DFT results

cubic Be3Ge3O12SZn4 in P-43n; r²SCAN; calculated density 4.30 g/cm^3; energy relative to competing phases -11 meV/atom; crystal binding energy relative to isolated atoms 4.90 eV per atom
monoclinic cadmium aluminum telluride CdAl2Te4 in Pc; r2SCAN+rVV10; atomic volume 32.3 Å3/atom
trigonal titanium manganese cobalt antimonide TiMn2Co4Sb3 in P3m1; r²SCAN (remark: the magnetic order is undecided); largest site-resolved magnetic moment 3.68 μ_B; saturation magnetization 0.00 T; magnitude of the spin polarization at the Fermi level 0.00 %; E(lowest non-FM order) − E(FM) -3 meV per magnetic atom
trigonal nickel(II) iodate in P3; r²SCAN; formation enthalpy -0.50 eV per atom; vs experimental value: Ni(IO3)2 (phase not stated): formation enthalpy -116.9 kcal/mol (298 K)
tetragonal BK3P2 in P4/mbm; r²SCAN; net spin moment 0.00 μB/atom
cubic mercury zinc telluride HgZn3Te4 in P-43m; HSE06; theoretical min. direct gap 1.60 eV
CuMg3AlTe5 in P3m1; r2SCAN+rVV10; shear modulus G 23 GPa; Young's modulus 61 GPa
B-niobium(V) oxide in C2/c; r2SCAN+rVV10; formation enthalpy -2.93 eV per atom; vs experimental value: Nb2O5 (high-temperature form, P2/m): formation enthalpy -454 kcal/mol (298 K)